Calculated properties

- HfZr in P-6m2, -3% biaxial strain in the (0001) plane: TPSS N(E) within ~0.2 eV of E$_{F}$ 0.982 states/eV per atom, average Fermi velocity 3.165 10⁵ m/s
- Ga2AlB2N5 in Imm2, -1.2% biaxial strain in the (001) plane: rVV10 computed band gap 3.03 eV
- orthorhombic Ag$_{3}$Cu$_{2}$NiSn$_{2}$ in Pmm2, no. 25, -0.5% (010) biaxial strain: GGA-PBEsol N(E) within ~0.2 eV of E$_{F}$ 0.339 states/eV per atom, mean in-plane stress (negative in compression) -0.855 GPa
- Cu2PbGeO4 in P-3m1: GGA-PBE N(E) within ~0.2 eV of E$_{F}$ 0.387 states/eV per atom
- ZnSe in Fm-3m: PBEsol+D3(BJ) computed band gap 0.00 eV [expt.: ZnSe (F-43m): band gap 2.6 eV (300 K)]
- B1 silver(I) chloride, at the lattice parameters of AgBr: GGA-PBEsol nearest-neighbor distance averaged over all atoms 2.841 angstrom, Cl-site bond length averaged over the 6 nearest neighbours 2.841 angstrom
- orthorhombic B$_{5}$P$_{3}$As$_{2}$ in Imm2, no. 44: r²SCAN lattice parameter a 3.277 angstrom, unit cell dimension b 16.39 angstrom, lattice constant c 4.631 angstrom, D$_{calc}$ 3.964 g/cm³, nearest-neighbor distance averaged over all atoms 1.974 angstrom
- trigonal In$_{2}$AlPSb$_{2}$ in P3m1, no. 156: PW91 (remark: doubtful) Hill-averaged shear modulus G$_{H}$ 24.14 GPa, Young's modulus (Voigt–Reuss–Hill average) 61.69 GPa, C$_{11}$ 80.54 GPa, C$_{12}$ 32.00 GPa, C$_{13}$ 24.79 GPa, C$_{33}$ 92.48 GPa
- LuYIn4Ga2 in Pmm2: SevenNet-0 (machine-learned potential) Hill-averaged shear modulus G$_{H}$ 11.10 GPa, Young's modulus (Voigt–Reuss–Hill average) 31.13 GPa
- zinc-blende boron phosphide in F$\bar{4}$3m, no. 216: AM05 polycrystalline Poisson's ratio ν (Hill average) 0.126, estimated Vickers hardness (empirical correlation) 23.80 GPa, polycrystalline longitudinal elastic wave velocity v$_{l}$ 11.16 km s⁻¹, transverse sound velocity v$_{t}$ of the polycrystalline aggregate 7.299 km s⁻¹, Debye temperature from elastic constants 1048 K [expt.: Poisson's ratio 0.19, Knoop hardness 3200 kgf/mm² (cubic, 298 K), Debye temperature 980 K (sphalerite, approximate)]
- monoclinic Sr$_{2}$HfTiO$_{6}$ in C2/m, no. 12: MS2 (remark: doubtful) hole effective mass (harmonic mean over directions) 1.642 m₀
- In2GaAlN4 in Cm, +0.8% biaxial strain in the (001) plane: PET-OMat-S (machine-learned potential) energy difference ΔE with respect to the unstrained lattice 1.348 meV atom⁻¹, mean in-plane stress (negative in compression) 2.021 GPa